First-principles data

FeZn2 (I41/amd), (001) surface, 16.3 Å film by r2SCAN => work function φ 4.37 eV
MnCr5, slab model of the (100) surface, t_film ≈ 13 Å, surface ∥ parent {100}_cubic, outermost Cr → Mo by PBEsol => work function φ 4.69 eV
Nb2Hf3C3N2, slab model of the (110) surface, ca. 9 Å thick, in the ordered crystal's own setting by HSE06 => work function φ 2.86 eV
CuAg9 (P4/mmm), (101) facet, thickness t = 8.5 Å by BEEF-vdW => work function φ 4.40 eV
Pt3B2 (R-3c), (10-10) facet, thickness t = 5.1 Å by r2SCAN => work function φ 4.92 eV
GaInAuCa (C2/m), (100) facet, thickness t = 10.4 Å by r2SCAN => work function φ 3.15 eV
AlIn2NiIr2Ti3, slab model of the (010) surface, film thickness ~13 Å, plane indexed on the ordered lattice, Pb replacing the outermost In atoms by PBEsol => work function φ 4.25 eV
ZnMg2Si, slab model of the (010) surface, ca. 8 Å thick, in the ordered crystal's own setting by BEEF-vdW => work function φ 4.22 eV